DFT results

r2SCAN+rVV10 predicts that Li2ReBr6 (P-31m) (remark: not the ground state; doubtful) has a m_e* of 2.29 mₑ.
PBEsol gives the BaNiGe(001) surface (Cmce) (3.9 Å film) a CBM depth below vacuum of 3.8 eV.
r²SCAN predicts that Hf3Ti3Mo2N8 (P2/m) has a density of electronic states g(E) within roughly 0.4 eV on either side of the Fermi level of 0.473 states/eV per atom.
HISS predicts that a 2D sheet of CoCl3 (C2/m) (1 layer) has a CBM depth below vacuum of 4.8 eV.
LDA predicts that a sheet of Zr3TiTe8 (R-3m) (2 layers) (remark: doubtful) has a density of electronic states g(E) within roughly 0.2 eV on either side of the Fermi level of 0.276 states/eV per atom.
HSE06 gives oxygen-site fluorine in NbO (Pm-3m) (1 in 12) a density of electronic states g(E) within roughly 0.4 eV on either side of the Fermi level of 0.336 states/eV per atom.
r²SCAN gives ZrPd3Hg4 (I4/mmm) a theoretical energy band gap of 0.0 eV.
MGGAC predicts that a 2D sheet of alpha-Nb3Br8 (1 layer) (remark: doubtful) has a work function φ of 4.7 eV.
HSE06 gives Mn3Si (R-3m) a net magnetization of 3.2 μ_B/atom.
r²SCAN gives a neutral vacant molybdenum site in WMoRu4Ir2 (Amm2) (32-atom cell, from the pure elements) a formation enthalpy of 4.0 eV.
TASK predicts that sulfur-site arsenic (site 2 of 4) in In3Ga5Se4S4 (P1) (1 in 8) (remark: doubtful: the moment doesn't fit the electron count, so bands are partly filled on this k-mesh) has a theoretical largest energy gap near the Fermi level of 1.123 eV and a theoretical energy of the lowest unoccupied state relative to the highest occupied state of 0.000 eV.
PET-OMat-S (machine-learned potential) gives a neutral vacant carbon site (next to 1 Hf, 4 Nb and 1 Ta) in HfTaNbC3 (P4mm) (48-atom cell, from the pure elements) a formation enthalpy of 0.4 eV.